crystal & space group & system & theory & mean distance to the nearest neighbour [Å] & distance between the film's outermost nuclei [Å] & shortest distance between two atoms [Å] \\
\hline
indium aluminum oxide (InAlO$_3$) & R3m, rhombohedral & (11-20) slab, 8.1 Å film & DFT (PBEsol) & 1.892 & 8.009 & 1.723 \\